DFT (PBEsol) run on MgGeP2 [I-42d], at 4.5 GPa finished: V/N = 20.8 A^3/atom
HSE06 hybrid DFT run on CsGeSbI₆ [No. 162] finished: formation energy = -0.67 eV atom⁻¹